First-principles data

InAuTi in F-43m, No. 216, at T = 600 K | r2SCAN | frequency at 50% cumulative lattice thermal conductivity for 100 nm grains 57 cm⁻¹ | frequency at 90% cumulative lattice thermal conductivity for 100 nm grains 127 cm⁻¹
WPdSrO6 in P312, No. 149 | r2SCAN | lattice vibrational free energy at 50 K 67 meV per atom | lattice vibrational free energy at 100 K 65 meV per atom | lattice vibrational free energy at 200 K 55 meV per atom | lattice vibrational free energy at 298 K 37 meV per atom | lattice vibrational free energy at 600 K -53 meV per atom | lattice vibrational free energy at 1000 K -227 meV per atom
Co2TeO3F2 in Pnma, No. 62, at T = 300 K | r²SCAN+U | lattice thermal conductivity κ_L of an individual 100 nm crystallite along the a axis 2.6 W/m·K | lattice thermal conductivity along the b axis within a single 100 nm grain 4.0 W/m·K | lattice thermal conductivity κ_L of an individual 100 nm crystallite along the c axis 2.5 W/m·K
Ni2MgLa2 in P4/mbm, No. 127 | r2SCAN | free-carrier plasma frequency 3.3 eV | root mean square electron velocity on the Fermi surface 0.37 ×10⁶ m/s | ω_log 9.4 meV | coupling-weighted RMS phonon energy 11 meV | λ⟨(ħω)²⟩ 77 meV² | phonon energy at 50% of the integrated e-ph coupling strength λ 9.5 meV
ZnGdPO in R-3m, No. 166, at T = 300 K | r2SCAN | lattice heat conductivity 8.4 W/m·K | isotopically pure lattice thermal conductivity 8.6 W/m·K | polycrystalline lattice thermal conductivity (100 nm grain size) 4.6 W/m·K | lattice contribution to the thermal diffusivity 3.9 mm²/s | volumetric heat capacity at constant volume 2.17 MJ/(m³ K) | heat-capacity-weighted anharmonic phonon linewidth as a percentage of frequency 1.8
Fe2MnF8 in I-42m, No. 121 | r²SCAN+U and HSE06 | highest polar longitudinal optical phonon frequency 634 cm⁻¹
NiSi3P4 in I-42m, No. 121 | r2SCAN | mean LO phonon frequency ω_LO 37 meV
dysprosium oxyfluoride in R-3m, No. 166 | r2SCAN | dysprosium phonon band centre 145 cm⁻¹ | oxygen phonon band centre 442 cm⁻¹ | fluorine phonon band centre 289 cm⁻¹
Fe3Ge in Fm-3m, No. 225 | PBEsol | spin-resolved plasma frequency (majority channel) 3.3 eV | density of states at the Fermi energy in the majority spin channel 0.18 per eV per atom | λ (majority spin) 0.13 | λ_tr (majority spin) 0.13 | minority-spin plasma energy 2.6 eV | Fermi-level DOS of minority-spin electrons 0.45 per eV per atom
Y2MoSiO8 in I-4, holes | HSE06+SOC (remark: The holes are so heavy that they may hop rather than move in bands, which the calculation assumes) | thermoelectric power (TEP) at room temperature with doping of 1e+18 per cubic centimetre 819 μV K⁻¹ | thermoelectric power (TEP) at room temperature with doping of 1e+19 per cubic centimetre 620 μV K⁻¹ | thermoelectric power (TEP) at room temperature with doping of 1e+20 per cubic centimetre 422 μV K⁻¹ | thermoelectric power (TEP) at room temperature with doping of 1e+21 per cubic centimetre 225 μV K⁻¹
belovite-type NaSr3GdP3O12F, at T = 300 K | r2SCAN | cubic force at classical thermal amplitudes (% of harmonic) 14 | 100 × τ_4ph⁻¹/τ_total⁻¹ for heat-carrying modes 13 | coherences' conductivity κ_C as a percentage of total lattice thermal conductivity 31
Cu4Zr3Ge2 in P-62m, No. 189 | r2SCAN | r.m.s. amplitude of thermal vibration of Zr along the c-axis at T = 298 K 0.067 Å | u_rms,⊥c(Zr, 298 K) 0.069 Å | r.m.s. amplitude of thermal vibration of Cu along the c-axis at T = 298 K 0.084 Å | u_rms,⊥c(Cu, 298 K) 0.078 Å | r.m.s. amplitude of thermal vibration of Ge along the c-axis at T = 298 K 0.062 Å | u_rms,⊥c(Ge, 298 K) 0.068 Å